## InGa5PSb5 (P3m1, #156), substitutional Zn on the Ga site (site 1 of 5), 1 of 20 replaced
DFT (PBEsol) results
remark: doubtful
substitution energy E_sub: 0.24 eV

## ordered Mg0.25Cd0.75Te (Amm2, #38), substitutional Cu on the Cd site (site 1 of 2), 1 of 12 replaced
DFT-LDA results
remark: doubtful: it includes the strain energy of another functional's geometry
substitution energy E_sub: 1.25 eV

## Cu2CdSnTe4 (copper cadmium tin telluride) (I-42m, #121), substitutional Ag on the Cu site, 1 of 8 replaced
DFT-LDA results
substitution energy E_sub: -0.02 eV

## D022 TiAl3 (I4/mmm), Zr substituting for Al (site 1 of 2), 1 in 27
HSE06 hybrid DFT results
remark: doubtful: it includes the strain energy of another functional's geometry
substitution energy E_sub: 0.47 eV

## Ti4GaC2S (P-6m2, #187), substitutional Zn on the Ga site, 1 of 4 replaced
r2SCAN meta-GGA results
substitution energy E_sub: 0.93 eV

## β-copper tetraborate, substitutional Si on the B site (site 2 of 2), 1 of 16 replaced
r2SCAN+D3(BJ)-ATM results
remark: doubtful: it includes the strain energy of another functional's geometry
substitution energy E_sub: -0.17 eV

## NiBiTe (nickel bismuth telluride) (P3m1, #156), substitutional Sb on the Bi site, 1 of 9 replaced
PET-MAD-S 1.6 (machine-learned potential) results
substitution energy E_sub: -0.01 eV

## Hf3AlN (hafnium aluminum nitride) (Cmcm, #63), substitutional F on the N site, 1 of 6 replaced
DFT (PBEsol) results
substitution energy E_sub: 1.20 eV

## Ca2MgPd3Sb4 (calcium magnesium palladium antimonide) (P-4m2, #115), substitutional Sc on the Ca site, 1 of 8 replaced
DFT (PBEsol) results
substitution energy E_sub: 0.89 eV

## Ca-Mg-Ga compound Ca5MgGa2 (Fmmm, #69), substitutional Sr on the Ca site (14-fold site), 1 of 20 replaced
r2SCAN+SOC results
remark: doubtful: it includes the strain energy of another functional's geometry
substitution energy E_sub: 0.21 eV

## Mg2YPt9 (P4/mmm), Ag substituting for Mg, 1 in 4
r2SCAN meta-GGA results
substitution energy E_sub: 2.66 eV

## graphite (carbon) (P6_3/mmc, #194), Zn at a substitutional site (site 1 of 2), 1 of 48 replaced
PET-OMat-S (machine-learned potential) results
remark: doubtful: it includes the strain energy of another functional's geometry
substitution energy E_sub: 9.11 eV

## PbSnSTe (P1, #1), substitutional Bi on the Te site (next to 2 Pb and 4 Sn), 1 of 8 replaced
SevenNet-0 (machine-learned potential) results
substitution energy E_sub: 0.89 eV

## YCu2BiO2Se2 (P4mm, #99), substitutional S on the Se site (site 1 of 2), 1 of 8 replaced
MACE-MPA-0+D3(BJ) (machine-learned potential) results
substitution energy E_sub: -0.23 eV

## UFeC2 (uranium iron carbide) (P4/nmm, #129), substitutional Zr on the U site, 1 of 8 replaced
PET-OMat-S (machine-learned potential) results
substitution energy E_sub: -0.67 eV

## Ta-Au compound TaAu5 (Amm2, #38), substitutional Hf on the Ta site, 1 of 6 replaced
HSE06 hybrid DFT results
substitution energy E_sub: -1.40 eV